DFT results

DFT-PBEsol gives the (111) dicesium hexachloroiridate surface (space group Fm-3m) (17.5 Å film) a magnetic moment per atom of 0.11 Bohr magnetons per atom.
EAM (force field) gives Al6Co (space group C2/m) a V/N of 15.0 Å³ per atom.
PET-OMat-S (machine-learned potential) gives NiPtGeSi (space group P2_1/m) (remark: without LO-TO splitting) a highest phonon wavenumber at q = 0 (without LO–TO splitting) of 385 cm⁻¹.
MACE-MPA-0 (machine-learned potential) predicts that the (010) PdPtSi2 surface (space group Pmc2_1) (18.0 Å film) has a specific surface energy of 1.75 J/m2.
DFT-PBE gives the (100) surface of AlB2N3 (space group I-4m2) (8.1 Å film) a CBM depth below vacuum of 3.87 eV.
DFT (LDA) gives Al2PAs (space group P-4m2) a calculated largest energy gap near the Fermi level of 1.126 eV and a calculated gap between the highest occupied and lowest unoccupied levels of 1.126 eV.
LAK predicts that CsSrBr2Cl (space group Pm) has a heat of formation of -2.50 eV/atom.
DFT-PBE predicts that a (010)-oriented film of CdPdCa2 (about 8 Å thick (on the ordered crystal's own axes), with Ba for the outermost Ca) (remark: doubtful) has a N(E) within ~0.2 eV of EF of 0.733 states/eV per atom.
DFT-PBE predicts that a neutral vacancy on the C sublattice (V_C) (site 3 of 3) in TaWTiC3 (space group Imm2) (30-atom cell) has a N(E) within ~0.4 eV of EF of 0.359 states/eV per atom.
DFT-PBEsol gives ordered Sn0.5Ge0.5PbSeS (space group Pm) a heat of formation of -0.44 eV/atom.
PET-MAD-S 1.6 (machine-learned potential) predicts that ordered W0.5Mo0.5N (space group P3m1) has a min. optical phonon freq. at Γ (imag. as negative) of 82.30 cm⁻¹.
PET-OMAD-S (machine-learned potential) predicts that Cl substituting for S (Cl_S) (site 2 of 2) in molybdenum sulfoselenide (space group C2/m) (1 in 8) (remark: doubtful: it includes the strain energy of another functional's geometry) has an energy of substitution of 0.73 eV.
MACE-MPA-0 (machine-learned potential) gives Au9Cd3SnPb2 (space group R3) a V/N of 22.8 Å³ per atom.
SevenNet-0 (machine-learned potential) gives TiMg2GeO6 (space group R3) a heat of formation of -2.52 eV/atom.
PET-OMat-S (machine-learned potential) predicts that the (111) caesium hexachlorogermanate surface (space group Fm-3m) (11.8 Å film) has a specific surface energy of 0.05 J/m2.
rVV10 gives the (010) ordered Zr0.5Ti0.5Si surface (space group P2_1/m) (3.7 Å film) a work function Φ of 4.16 eV.
DFT-PBE predicts that the (001) rubidium fluorosulfite surface (space group P2_1/m) (13.6 Å film) has a calculated VBM–CBM gap of 4.09 eV.
LAK gives Pb substituting for Al (Pb_Al) (site 1 of 2) in Al2InAs3 (space group P3m1) (under -1% of biaxial strain in the (0001) plane ({111} on the underlying cubic axes), 1 in 8) a calculated largest energy gap near the Fermi level of 0.280 eV and a calculated gap between the highest occupied and lowest unoccupied levels of 0.000 eV.
DFT-PBEsol gives the (110) zinc-blende gallium bismide surface (11.2 Å film) a work function Φ of 4.07 eV.
DFT-PBE gives the (100) ordered GaP0.2As0.4Sb0.4 surface (space group Imm2) (4.2 Å film) an average nearest-neighbor distance of 2.444 Å, a geometric slab thickness excluding atomic radii of 2.965 Å and a closest atom–atom distance of 2.319 Å.
PBEsol+SOC predicts that the (110) ordered TiGa0.5Al0.5 surface (space group Pmmm) (4.6 Å film) has a calculated VBM–CBM gap of 0.00 eV.
hybrid DFT (HSE06) predicts that As substituting for Se (As_Se) (site 1 of 4) in a sheet of Sn2GeS2Se4 (25% As) (remark: doubtful) has a work function Φ of 4.30 eV.
PBE+D3 gives a sheet of LiSbSe2 (space group P4/nmm) (1 layer) a heat of formation of -0.58 eV/atom.
PBE+U predicts that an isolated sheet of ordered Sn0.5Ge0.5CrTe3 (remark: doubtful) has a CBM depth below vacuum of 4.24 eV.
r²SCAN+D3(BJ) predicts that an isolated sheet of ordered In0.5Ga0.5Se0.5Te0.5 (space group R3m) (1 layer) has a heat of formation of -0.48 eV/atom.
GFN1-xTB (tight binding) predicts that ordered Al0.25Ga0.75N (space group P-43m) has a V/N of 12.8 Å³ per atom.
DFT-PBEsol predicts that hcp nickel (space group P6_3/mmc) has a magnetic moment per atom of 0.61 Bohr magnetons per atom. Experiment gives Ni (Fm-3m) a saturation moment per atom of 0.6 μB (bulk).
HSE06@PBE gives an isolated sheet of boron monoarsenide (space group P3m1) (2 layers) a CBM depth below vacuum of 4.03 eV.
DFT-PBE gives the (001) surface of Ruddlesden-Popper Ba2PbO4 (space group I4/mmm) (13.4 Å film) an ionisation energy of 4.01 eV.
r²SCAN+rVV10 predicts that an isolated sheet of AlGaO3 (space group R3m) (3 layers) (remark: doubtful) has a work function Φ of 3.94 eV.
hybrid DFT (HSE06) predicts that Zn5Mg2O7 (space group R3m) has a calculated largest energy gap near the Fermi level of 2.801 eV and a calculated gap between the highest occupied and lowest unoccupied levels of 2.801 eV.
HSEsol gives the (11-20) Zn3S2Se surface (space group P3m1) (7.7 Å film) a calculated VBM–CBM gap of 3.38 eV.